YAlTeO₆ (P-31c), n-type carriers by HSE06+SOC -> Seebeck coefficient at 300 K and a carrier concentration of 1e+18 cm⁻³ -418 μV/K, Seebeck coefficient at 300 K and a carrier concentration of 1e+19 cm⁻³ -226 μV/K, Seebeck coefficient at 300 K and a carrier concentration of 1e+20 cm⁻³ -78 μV/K, Seebeck coefficient at 300 K and a carrier concentration of 1e+21 cm⁻³ -56 μV/K
BaTeS2 (Imm2), holes by r2SCAN+SOC (remark: The undoped crystal's own electrons and holes change the coefficient by 10 μV/K or more up to 10¹⁸ per cm³ at 900 K, and the second set's often at heavier doping and lower temperature too. Those values hang on the gap, and on giving electrons and holes the same relaxation time. r2SCAN usually makes a gap too narrow. HSE06 gives these bands a gap of 1.64 eV) -> Seebeck coefficient at 900 K and a carrier concentration of 1e+18 cm⁻³ 592 μV/K, Seebeck coefficient at 900 K and a carrier concentration of 1e+19 cm⁻³ 438 μV/K, Seebeck coefficient at 900 K and a carrier concentration of 1e+20 cm⁻³ 251 μV/K, Seebeck coefficient at 900 K and a carrier concentration of 1e+21 cm⁻³ 117 μV/K